Calculated properties

Cu₂O₁₀P₂U (0 0 1) [C2/m, No. 12], terminated by a half-occupied layer of Cu over O, from the bulk band edges / r²SCAN / CBM depth below vacuum 5.55 eV
F₃NSr₃ (1 0 0) [Pm3̄m, No. 221], terminated by Sr₂NF over SrF₂, from the bulk band edges / r²SCAN / CBM depth below vacuum 0.74 eV
rubidium orthoarsenate (0 1 1) [Pnma, No. 62], terminated by Rb over RbO, from the bulk band edges / HSE06 / CBM depth below vacuum 0.13 eV
BaGaO₅Sb (1 0 0) [C2/c, No. 15], terminated by O over O and BaGaSbO, from the bulk band edges / r²SCAN / CBM depth below vacuum 4.00 eV
YRuO4 [P21/c], (10-1) surface, ending in 2 O over O, from the bulk band edges / r²SCAN / CBM depth below vacuum 5.94 eV
AlB₆BiO₁₈Sr₆ (32̄1̄2) [R3̄, No. 148], terminated by a half-occupied layer of O over O, a half-occupied layer of O and O, from the bulk band edges / HSE06 / CBM depth below vacuum 0.93 eV
O₈V₃Zn (0 1 0) [Iba2, No. 45], terminated by a half-occupied layer of O over a half-occupied layer of O and O, from the bulk band edges / r2SCAN+U / CBM depth below vacuum 5.92 eV
wurtzite zinc(II) selenide (213̄0) [P6₃mc, No. 186], terminated by ZnSe over ZnSe, from the bulk band edges / r²SCAN / CBM depth below vacuum 3.98 eV; vs expt.: ZnSe (F-43m): electron affinity 4.09 eV (approximate value)
Bi₁₄MoO₂₄ (1 1 2) [P1, No. 1], terminated by BiO over Bi₂O₂ and BiO₃, from the bulk band edges / HSE06 / CBM depth below vacuum 2.05 eV
CuFe₂InSe₄ (1 1 0) [I4̄2m, No. 121], terminated by CuInSe₂ over Se, from the bulk band edges / HSE06 / CBM depth below vacuum 4.01 eV
BiMgO₃ (0 1 0) [P2₁/c, No. 14], terminated by O over 2 O, from the bulk band edges / HSE06 / CBM depth below vacuum 3.97 eV
CoF₆Sn (0001) [R3̄, No. 148], terminated by a half-occupied layer of Co over 3 F, from the bulk band edges / r2SCAN+U / CBM depth below vacuum 5.66 eV
BaGa₂O₃S (0 1 0) [Imm2, No. 44], terminated by Ba₂S₂ over 2 O, from the bulk band edges / HSE06 / CBM depth below vacuum 1.82 eV
MoSe₆W₂ (0001) [P3m1, No. 156], terminated by Se over W, Se, Se and Mo, from the bulk band edges / r2SCAN+rVV10 / CBM depth below vacuum 3.98 eV
strontium hafnate (0 1 0) [Pnma, No. 62], terminated by O over Hf, from the bulk band edges / HSE06 / CBM depth below vacuum 0.84 eV
Ba₂InSe₅Y (1 0 0) [Cmc2₁, No. 36], terminated by Ba2InSe5Y over Ba2InSe5Y, from the bulk band edges / HSE06 / CBM depth below vacuum 3.32 eV
Y2ZnSe4 [Fd-3m], (111) surface, ending in half a plane of Y over Zn, from the bulk band edges / HSE06 / CBM depth below vacuum 3.86 eV
GeBr2F10 [P21/c], (001) surface, ending in half a plane of F over half a plane of F, Br, F, F, half a plane of F, F, Ge, F, half a plane of F and F, from the bulk band edges / HSE06 / CBM depth below vacuum 4.69 eV
HfZrO4 [I41/a], (114) surface, ending in half a plane of O over half a plane of O and HfZr, from the bulk band edges / r²SCAN / CBM depth below vacuum 3.41 eV
MoO₆Sr₃ (0 0 1) [P2₁/c, No. 14], terminated by O over 2 Sr, from the bulk band edges / HSE06 / CBM depth below vacuum 1.71 eV
wurtzite-derived Mg₂N₃P (1 0 0), terminated by Mg over N, from the bulk band edges / r²SCAN / CBM depth below vacuum -0.50 eV
strontium tellurite (1 0 0) [P2₁/c, No. 14], terminated by O over Te, from the bulk band edges / HSE06 / CBM depth below vacuum 1.19 eV
pyroxene Ge₂NaO₆V (1 1 0), terminated by O over VO, from the bulk band edges / r2SCAN+U / CBM depth below vacuum 4.06 eV
GeO₄Ti (0 1 0) [Cmmm, No. 65], terminated by O over TiGeO₂, from the bulk band edges / HSE06 / CBM depth below vacuum 6.15 eV